deposition of solid Mo from gaseous MoF₆ and CH₃CH(CH₃)OH by MoF₆ + 3 CH₃CH(CH₃)OH → Mo + 3 CH₃C(CH₃)O + 6 HF, with all other species gaseous by CCSD(T) with measured sublimation enthalpies -> reaction enthalpy at 298 K 0.79 eV